Simulation summary

compound; symmetry; case; functional; remark; result
Sr2Au3Ga6; P-62m; (10-10) surface, 13.6 Å film; DFT (r2SCAN); -; WF 3.38 eV
TaNb14Mo; #123; V_{Nb}^{×} defect (site 2 of 5), 32-atom supercell; r2SCAN+SOC; -; electronic density of states near the Fermi level (within about 0.4 eV) 1.208 states/eV per atom
Ti3Fe5RuSiGe2; #8; -; hybrid DFT (HSE06); -; bulk modulus B 249 GPa
TiCoAl; #107; V_{Ti}^{×} defect, 27-atom cell, μ_i = μ_i(pure element); DFT (PBEsol); -; E_f 2.44 eV
CaAs2; #11; (010) face, thickness t = 9.4 Å; SCAN; -; WF 4.15 eV
W7Mo; Im-3m; neutral W-on-Mo antisite, 32-atom cell; r2SCAN+SOC; -; electronic density of states near the Fermi level (within about 0.4 eV) 0.412 states/eV per atom
NiCo2Ge2; #187; (11-20) face, thickness t = 7.7 Å; DFT (r2SCAN); not the ground state; WF 4.87 eV
TiPtSi; #62; Zr_{Ti} defect, site fraction 1/8; DFT (r2SCAN); -; substitution energy E_sub -0.34 eV